With DFT (PBEsol), we obtain for platinum replacing magnesium in normal spinel Al2MgO4 (site fraction 1/8) a ΔE_sub of 8.85 eV.

Calculations on gallium replacing germanium in BaB2GeO6 [R-3, #148] (site fraction 1/7) with r²SCAN+rVV10 yield a net magnetic moment of the simulation cell (spin only) of 1 Bohr magnetons and a highest spin magnetic moment among all atomic sites of 0.065 Bohr magnetons.

Calculations on Ti2MnIn2S6 [C2/m, #12] with DFT (PBEsol) yield a formation enthalpy of -0.92 eV/atom.

With r2SCAN meta-GGA, we obtain for the (110) surface of Fe4IrAl5 [P4/mmm] (6.1 Å film) a workfunction of 4.63 eV.

With DFT (PBEsol), we obtain for Pb4Rb3CsBr12 [Im-3m, #229] (remark: doubtful: the cell and its end members may not have kept one structure) an E_mix (ref. CsPbBr3 and RbPbBr3, both Pm-3m) of -0.031 meV atom⁻¹.

Calculations on Ni3Co2 [R-3m, #166] with DFT (PBEsol) yield a magnetic moment per atom of 1.06 μ_B/atom.

With N12, we obtain for phosphorus replacing sulfur in LaAsS [Pnma, #62] (site fraction 1/8) (remark: doubtful: the moment doesn't fit the electron count, so bands are partly filled on this k-mesh) a net magnetic moment of the simulation cell (spin only) of 0.654 Bohr magnetons and a highest spin magnetic moment among all atomic sites of 0.133 Bohr magnetons.

Calculations on Hg2SeTe (110) [I-42d, #122] (4.5-Å-thick slab) with WC yield an IP of 5.29 eV.

With r²SCAN+rVV10, we obtain for tin replacing gallium in GaSr4Si3 [Pmm2, #25] (site fraction 1/4) a ΔE_sub of -0.39 eV.

With HSE06 hybrid DFT, we obtain for VTi2O6 (100) [Pnnm, #58] (9.3-Å-thick slab) (remark: doubtful: the run may have ended in a false, metastable or unconverged electronic or spin state) a highest spin magnetic moment among all atomic sites of 1.531 Bohr magnetons.

Calculations on the (11-20) surface of In5Te2SeS2 [R-3m] (4.1 Å film) with PET-OMAD-S (machine-learned potential) yield a surface energy γ of 0.23 J m-2.

Calculations on Al3NiRu2 (110) [P4/mmm, #123] (4.2-Å-thick slab) with r2SCAN meta-GGA yield a surface energy γ of 2.38 J m-2.

With rVV10, we obtain for a neutral native molybdenum interstitial in MoO2Cl2 [Cc, #9] (30-atom host supercell, chemical potentials taken from the elemental phases) a formation energy of 0.61 eV.

With DFT (PBEsol), we obtain for Mo10W3TiTa2 [Pmmm, #47] a formation enthalpy of -0.11 eV/atom.

Calculations on Co4VTi3 [P4/mmm, #123] with DFT (PBEsol) yield an electronic DOS in a window of about ±0.4 eV centered on the Fermi energy of 1.140 states/eV per atom, a spin polarization near the Fermi level of 22.44 % and a highest spin magnetic moment among all atomic sites of 1.089 Bohr magnetons.

With HSE06 hybrid DFT, we obtain for neutral zirconium on the bismuth site in Zr4ZnC2Bi [P-6m2, #187] (32-atom simulation cell) an electronic DOS in a window of about ±0.4 eV centered on the Fermi energy of 0.507 states/eV per atom.